Simulation summary

compound  space group  case  functional  remark  result
Mo₄SSeTe₆  -  nanosheet, isotropic in-plane strain of -3%  DFT-PBEsol  -  D(E) averaged from about 0.2 eV below to about 0.2 eV above E_F 0.336 states/eV per atom; E_strained − E_unstrained 21.09 meV/atom; mean in-plane 2D stress (positive = tensile) -7.359 N/m
Mo₂W₃  C2/m, no. 12  biaxially strained by +2% in the (010) plane  DFT-PBE  -  D(E) averaged from about 0.2 eV below to about 0.2 eV above E_F 0.533 states/eV per atom; E_strained − E_unstrained 17.76 meV/atom; half-trace of the in-plane stress tensor (compression negative) 8.888 GPa
TlSr  Pm3̄m, no. 221  -  WC  -  D(E) averaged from about 0.2 eV below to about 0.2 eV above E_F 0.610 states/eV per atom; mean Fermi velocity ⟨v_F⟩ 7.551 10⁵ m/s
L12 Pt₃Sc  Pm3̄m, no. 221  -  DFT-r2SCAN  -  D(E) averaged from about 0.2 eV below to about 0.2 eV above E_F 0.653 states/eV per atom; mean Fermi velocity ⟨v_F⟩ 4.140 10⁵ m/s
Ni₃Pt  Cmmm, no. 65  +4.5% shear deformation between [010] and [100]  DFT-PBE  -  D(E) averaged from about 0.2 eV below to about 0.2 eV above E_F 1.589 states/eV per atom; near-E_F spin polarization -70.81 %; largest on-site spin moment 0.816 μB; E_strained − E_unstrained 9.907 meV/atom; shear stress component 5.682 GPa
NbRuSr₂O₆  P4/mmm, no. 123  (001) plane strained biaxially by +3%, remaining dimensions unchanged  DFT-PBE  -  D(E) averaged from about 0.2 eV below to about 0.2 eV above E_F 0.258 states/eV per atom; largest on-site spin moment 0.998 μB; E_strained − E_unstrained 26.66 meV/atom; half-trace of the in-plane stress tensor (compression negative) 10.53 GPa
MnFePtNi  Pmmm  -  DFT-r2SCAN  -  D(E) averaged from about 0.2 eV below to about 0.2 eV above E_F 0.507 states/eV per atom; mean Fermi velocity ⟨v_F⟩ 4.844 10⁵ m/s; near-E_F spin polarization -38.35 %; largest on-site spin moment 3.832 μB
VRe₂S₄Se₂  -  nanosheet, isotropic in-plane strain of +1%  rev-vdW-DF2  -  D(E) averaged from about 0.2 eV below to about 0.2 eV above E_F 0.352 states/eV per atom; E_strained − E_unstrained 2.185 meV/atom; mean in-plane 2D stress (positive = tensile) 1.300 N/m
CoRu  Pm, no. 6  biaxially strained by -0.75% in the (001) plane  DFT-PBEsol  -  D(E) averaged from about 0.2 eV below to about 0.2 eV above E_F 1.327 states/eV per atom; near-E_F spin polarization -8.34 %; largest on-site spin moment 1.388 μB; E_strained − E_unstrained 2.752 meV/atom; half-trace of the in-plane stress tensor (compression negative) -5.035 GPa
Bi₃TiHfCu  Pmm2, no. 25  -  DFT-r2SCAN  -  D(E) averaged from about 0.2 eV below to about 0.2 eV above E_F 0.655 states/eV per atom
Pt2Se3Te  P3m1  -2.4% biaxial strain in the (0001) plane  DFT (LDA)  -  D(E) averaged from about 0.2 eV below to about 0.2 eV above E_F 0.548 states/eV per atom
Mo3Ru3Ge2Si  P-6  -  DFT (LDA)  -  D(E) averaged from about 0.2 eV below to about 0.2 eV above E_F 1.032 states/eV per atom
Nb₂Ru₂ZrN₅  Imm2, no. 44  at p = 5 GPa  DFT-r2SCAN  -  D(E) averaged from about 0.2 eV below to about 0.2 eV above E_F 0.449 states/eV per atom
In₃NiCo₂  P3̄m1, no. 164  -  TPSS  -  D(E) averaged from about 0.2 eV below to about 0.2 eV above E_F 0.419 states/eV per atom; near-E_F spin polarization -0.19 %; largest on-site spin moment 0.923 μB
HfTaMoC3  P3m1  +1.5% shear strain between [1-100] and [11-20]  DFT-r2SCAN  -  D(E) averaged from about 0.2 eV below to about 0.2 eV above E_F 0.387 states/eV per atom; E_strained − E_unstrained 1.622 meV/atom; shear stress component 3.040 GPa
ScYP₂  P4/mmm, no. 123  -  DFT-PBEsol  -  D(E) averaged from about 0.2 eV below to about 0.2 eV above E_F 0.116 states/eV per atom; Voigt–Reuss–Hill shear modulus 62.93 GPa; aggregate Young's modulus Y (VRH) 154.8 GPa; elastic tensor component C11 174.9 GPa; elastic tensor component C12 81.71 GPa; elastic tensor component C13 29.73 GPa
B₂NAs  P3m1, no. 156  constrained to the B₂NP lattice  DFT-PBE  doubtful  D(E) averaged from about 0.2 eV below to about 0.2 eV above E_F 0.068 states/eV per atom
GaAgSeTe  P3m1, no. 156  constrained to the InGaSeTe lattice  PBEsol+D3(BJ)  -  D(E) averaged from about 0.2 eV below to about 0.2 eV above E_F 0.678 states/eV per atom
NbHfO₄  Cmmm, no. 65  -  DFT-PBEsol  -  D(E) averaged from about 0.2 eV below to about 0.2 eV above E_F 0.493 states/eV per atom
MnPdCo  P3̄m1, no. 164  -  DFT-PBEsol  not the ground state; doubtful  D(E) averaged from about 0.2 eV below to about 0.2 eV above E_F 1.319 states/eV per atom; largest on-site spin moment 3.257 μB
SnTiS₂Se₂  C2/m, no. 12  uniaxially strained by +2% along [010]  vdW-DF  -  D(E) averaged from about 0.2 eV below to about 0.2 eV above E_F 0.308 states/eV per atom; E_strained − E_unstrained 2.281 meV/atom; uniaxial stress (+ tensile, − compressive) 1.451 GPa
AlCoNi₂  P3m1, no. 156  at p = 2.5 GPa  BLYP  -  D(E) averaged from about 0.2 eV below to about 0.2 eV above E_F 1.099 states/eV per atom; mean Fermi velocity ⟨v_F⟩ 2.259 10⁵ m/s; near-E_F spin polarization -43.02 %; largest on-site spin moment 1.132 μB
Heusler InAg₂Li  -  +2% axial strain along [111] at fixed cross-section  SCAN  -  D(E) averaged from about 0.2 eV below to about 0.2 eV above E_F 0.271 states/eV per atom; mean Fermi velocity ⟨v_F⟩ 12.78 10⁵ m/s
PdMoGe  P6̄2m, no. 189  biaxially strained by -1.5% in the (101̄0) plane  DFT-PBE  -  D(E) averaged from about 0.2 eV below to about 0.2 eV above E_F 0.865 states/eV per atom; E_strained − E_unstrained 5.821 meV/atom; half-trace of the in-plane stress tensor (compression negative) -4.078 GPa
CuGaO₂ (copper gallium oxide)  P3m1, no. 156  at p = 4 GPa  r2SCAN+D4  doubtful: the average over energy may be far from the value at the Fermi level itself, and can even change the other way  D(E) averaged from about 0.2 eV below to about 0.2 eV above E_F 0.340 states/eV per atom
NbTiGe₂Si₂  C2, no. 5  uniaxially strained by +1% along [100]  LAK  -  D(E) averaged from about 0.2 eV below to about 0.2 eV above E_F 0.250 states/eV per atom
HfWS₂Te₂  P6̄m2, no. 187  biaxially strained by +1% in the (0001) plane  DFT (LDA)  -  D(E) averaged from about 0.2 eV below to about 0.2 eV above E_F 0.452 states/eV per atom
HfMoN2  P-6m2  +0.5% biaxial strain in the (11-20) plane  optB88-vdW  -  D(E) averaged from about 0.2 eV below to about 0.2 eV above E_F 0.652 states/eV per atom; E_strained − E_unstrained 0.937 meV/atom; half-trace of the in-plane stress tensor (compression negative) 2.589 GPa
Sn₆SbAs₃  R3̄m, no. 166  -  r2SCAN+D3(BJ)  doubtful: the k-mesh, or the interpolation on it, may be too coarse  D(E) averaged from about 0.2 eV below to about 0.2 eV above E_F 0.261 states/eV per atom
WHfS₄  Cmmm, no. 65  at p = 1 GPa  LAK  -  D(E) averaged from about 0.2 eV below to about 0.2 eV above E_F 0.717 states/eV per atom
GaIn₂NAs₂  Imm2, no. 44  -  DFT (LDA)  -  D(E) averaged from about 0.2 eV below to about 0.2 eV above E_F 0.105 states/eV per atom
BaSrRu2O6  P4/mmm  -  r2SCAN+rVV10  -  D(E) averaged from about 0.2 eV below to about 0.2 eV above E_F 0.254 states/eV per atom; near-E_F spin polarization -60.80 %; largest on-site spin moment 1.474 μB